First-principles data

Compound & Space group & Functional & Magnetic moment per atom [Bohr magnetons per atom] \\
\hline
TiBrCl & Fddd, no. 70 & DFT (PBE) & 0.7 \\